DFT results

With DFT (r2SCAN), we obtain for Sr2Ni2GeSi in P4mm an average volume per atom of 24.0 Å³ per atom.
Calculations on TaW3Si8 in C2/m, #12 with PET-OMat-S (machine-learned potential) yield an average volume per atom of 13.9 Å³ per atom.